Calculated properties

r²SCAN+rVV10 predicts that trigonal LiSbTe₂ (P3̄m1) has a computed band-gap energy of 0.85 eV.
HSE06 hybrid DFT predicts that monoclinic MoO₃ (P2₁) has a computed band-gap energy of 3.22 eV. As measured, MoO3 (Pnma) has a band gap of 2.9 eV (direct).
RPBE gives a trigonal Pt₃AuPb₄(112̄0) slab (P3̄m1) (slab: large) a RPBE adsorption energy of H of -0.29 eV, a RPBE adsorption energy of S of -0.55 eV and a ΔE_H* − ΔE_S* (RPBE) of 0.27 eV.
r²SCAN, against HSE06's band edges gives Si replacing P in orthorhombic GaAl₂P₃ (Cmc2₁) an EA − EV of the dopant of 0.59 eV and a distance of the deepest charge transition level from the closer band edge of 0.59 eV.
r²SCAN+rVV10 gives trigonal CaSc₂HfTe₆ (P3̄1m) a computed band-gap energy of 0.72 eV.
r2SCAN meta-GGA predicts that tetragonal LiAgZnSiO₄ (I4̄) has a formation energy per atom of -2.03 eV/atom.
r2SCAN meta-GGA predicts that a tetragonal CaTh₂Ge₂(310) slab (P4/mbm) has a WF of 3.27 eV.
r2SCAN meta-GGA gives a cubic Y₂Co₂O₇(110) slab (Fd3̄m) an E_surf of 1.36 J m⁻².
r²SCAN+rVV10 predicts that a neutral O vacancy in rhombohedral SrLaMgFeO₆ (R3) has a total magnetic moment difference (cell with one vacancy minus perfect cell) of 1.63 μ_B.
HSE06 hybrid DFT predicts that ZnO (P31m) has a formation energy per atom of -1.47 eV/atom. In the lab, ZnO (P63mc) shows a formation enthalpy of -348.28 kJ/mol (298.15 K).
HSE06 hybrid DFT predicts that InRhO3 (Pnma) has a computed lowest direct bandgap of 2.18 eV and a computed E_gap with SO coupling of 2.17 eV.
r²SCAN+rVV10 gives tetragonal GdAg₈Hg₁₆B₇Se₃₂ (P4̄) a formation energy per atom of -0.22 eV/atom.
r2SCAN meta-GGA gives the (100) surface of KCuHfSe3 (P21/m) an ionization energy of 2.38 eV.
r2SCAN meta-GGA gives a monoclinic Rb₂CdSnS₄(100) slab (C2/c) an E_surf of 0.30 J m⁻².
PBE0 predicts that CaBiMgO2(AsO4) (Pnma) has a computed band-gap energy of 5.42 eV.
r2SCAN meta-GGA gives an orthorhombic Cu₂GeS₃(100) slab (Imm2) an E_surf of 0.38 J m⁻².
r²SCAN+rVV10 gives monoclinic K₆MnSb₅S₁₂ (C2) a formation energy per atom of -0.90 eV/atom.
r²SCAN+U+rVV10 gives alpha-VO(SO₄) a shear modulus μ of 56 GPa and an E-modulus of 133 GPa.
HSE06 hybrid DFT gives tetragonal Li₂CoN (P4/mmm) a computed band-gap energy of 1.45 eV.
r2SCAN meta-GGA predicts that hexagonal KPt₂Sn (P6₃/mmc) has a computed band-gap energy of 0.00 eV.
r2SCAN meta-GGA predicts that an o-Fe₃B(111) slab has a WF of 4.03 eV.
the study of doping limits (r²SCAN+rVV10, against HSE06's band edges) predicts that orthorhombic Hg₂SiO₄ (Fddd) has a Fermi-level limit for hole doping, measured upward from the top of the valence band of 0.51 eV and an upper limit of the Fermi level under n-type doping, measured down from the CBM of -0.24 eV.
r2SCAN meta-GGA gives monoclinic Na₄Al₃Ge₃O₁₂(NO₂) (Cc) a V/N of 15.0 Å3/atom.
r2SCAN meta-GGA predicts that monoclinic YHf₂Ta₆N₁₀ (Pm) has a total magnetic moment per atom of 0.00 μ_B/atom.
r²SCAN+U gives a wurtzite MnO(101̄0) slab an ionization energy of 4.12 eV.
B3LYP predicts that monoclinic Pt₇IrO₁₅F (Pm) has a V/N of 11.2 Å3/atom.
r2SCAN meta-GGA predicts that a neutral O vacancy in LiBe2BO4 (Pc) (O-rich) has a defect formation energy of 7.40 eV.
r2SCAN meta-GGA gives the (010) surface of Mn2Co3Al (Cmmm) an E_surf of 2.31 J m⁻².
r²SCAN+rVV10 gives a trigonal AgAu₂TaTe₄(011̄2) slab (P3m1) (remark: perhaps lowered by a distortion) an E_surf of 0.30 J m⁻².
r2SCAN meta-GGA gives trigonal Th₈Zn₅Ga₃Si₁₀ (P3m1) a total magnetic moment per atom of 0.00 μ_B/atom.
r2SCAN meta-GGA predicts that Co5Pt7 (Cm) has a formation energy per atom of -0.10 eV/atom.
r2SCAN meta-GGA gives orthorhombic Ni₃In₂Sn (Pmma) a total magnetic moment per atom of 0.00 μ_B/atom.